{"compound": "Zr₂Ag", "system": "film, in (001) orientation,, roughly 12 Å in thickness, outermost Zr sites occupied by Ti", "method": "GGA-PBEsol", "total magnetic moment per atom [μB/atom]": 0.60}
{"compound": "γ′-AlNi₃", "observed": "band gap = 0 eV (Cu3Au type, a metal, no gap)", "method": "GGA-PBE", "calculated E_gap [eV]": 0.00}
{"compound": "tetragonal Li₂Cu₂SeTe", "space_group": "P4mm", "system": "Bi-on-Te substitution, site fraction 1/4", "method": "r²SCAN", "energy of substitution [eV]": 1.46}
{"compound": "orthorhombic Nb₃SnS₈", "space_group": "Imm2", "system": "neutral Nb-site vacancy (site 2 of 2), pure-element reservoirs, 24-atom supercell", "method": "r²SCAN", "remark": "doubtful: it includes the strain energy of another functional's geometry", "formation enthalpy [eV]": 3.85}
{"compound": "rhombohedral BiSbSeTe₂", "space_group": "R3m", "system": "free-standing 2D crystal, 1L", "method": "r2SCAN+D3(BJ)", "remark": "doubtful", "EA [eV]": 4.24}
{"compound": "tetragonal LaNbO₄", "space_group": "I4₁/a", "system": "neutral Ar in an interstitial position, pure-element reservoirs, 24-atom supercell", "method": "MS2", "remark": "doubtful: it includes the strain energy of another functional's geometry", "formation enthalpy [eV]": 4.87}
{"compound": "Cd2Hg2S3Se", "space_group": "Pmm2", "method": "GGA-PBE", "bulk modulus B_0 [GPa]": 50}
{"compound": "rhombohedral ordered Si₀.₅Ge₀.₃Sn₀.₂", "space_group": "R3m", "system": "Mn-on-Si substitution (site 2 of 5), 20% Mn-doped", "method": "GGA-PBE", "average DOS within approximately ±0.4 eV of the Fermi level [states/eV per atom]": 0.351}